DFT results

iridium oxide [P4₂/mnm, tetragonal], vacancy-mediated Au diffusion, Ir-site substitutional–vacancy pair, vacancy also on the Ir site | r2SCAN meta-GGA (remark: a structure wasn't relaxed in its final electronic state) | q_Bader(Au) at the transition state 1.36 e | m_Au at the TS 0.12 μB | transition-state relaxation volume 4.5 Å³ | minimum Au-O distance at the transition state 1.97 Å
interstitially incorporated Au in amorphous W₃₆Si₁₄N₅₀, atom relaxed after insertion at the largest voids, unweighted mean over sites | r2SCAN meta-GGA (remark: a learned potential made the glass) | Bader effective charge of Au at its stable site, positive for electron loss -0.21 e | Au Bader volume at the local minimum 22.8 Å³ | on-site magnetic moment of gold in its relaxed configuration 0 μB | nearest-neighbour distance from Au at its equilibrium position 2.26 Å
titanium monosilicide [Pnma, orthorhombic], Au hopping between interstitial positions, a > c > b | r2SCAN meta-GGA | q_Bader(Au) at the transition state -1.57 e | m_Au at the TS 0 μB | transition-state relaxation volume 29.6 Å³ | minimum Au-Si distance at the transition state 2.24 Å | minimum Au-Ti distance at the transition state 2.30 Å
rhodium silicide [Pnma, orthorhombic], vacancy-mediated Au diffusion, replacing rhodium, paired with a rhodium vacancy, b the shortest and c the longest axis | r2SCAN meta-GGA | q_Bader(Au) at the transition state -0.91 e | m_Au at the TS 0 μB | transition-state relaxation volume 7.0 Å³ | minimum Au-Si distance at the transition state 2.46 Å | minimum Au-Rh distance at the transition state 2.92 Å
iridium monosilicide [Pnma, orthorhombic], Au hopping between interstitial positions, b is the shortest and c the longest lattice vector | r2SCAN meta-GGA | QTAIM charge of Au in the ground-state configuration -0.43 e | magnetic moment of the gold atom in the minimum-energy configuration 0 μB | relaxation volume Ω_rel of the lowest-energy state 23.2 Å³ | shortest Au-Si distance in the lowest-energy state 2.50 Å | shortest Au-Ir distance in the lowest-energy state 2.77 Å
bare Au(111), surface Au atom (bonded to 9 Au, and to C of the adsorbate; 0.2 Å above the adsorbate-free surface's top heavy atom) beside the adsorbed product of the step AlMe3 → AlMe2* + Me*, coverage 0.86 per nm² | r2SCAN on r2SCAN+rVV10 geometries (remark: the real surface's full reconstruction is left out; the product may have lower forms) | Bader charge on Au in the ground state 0.05 e | Q_Bader of Au (final state, incl. core-hole charge) 0.36 e
Al₃Ni₂ [P3̄m1, trigonal], vacancy-mediated Au diffusion, Al-site substitutional–vacancy pair, vacancy also on the Al site | r2SCAN meta-GGA (remark: in the lowest pair an atom of Ni has filled the Al vacancy and left its own site empty) | QTAIM charge of Au in the ground-state configuration -1.49 e | magnetic moment of the gold atom in the minimum-energy configuration 0 μB | relaxation volume Ω_rel of the lowest-energy state -4.9 Å³ | shortest Au-Al distance in the lowest-energy state 2.60 Å | shortest Au-Ni distance in the lowest-energy state 2.65 Å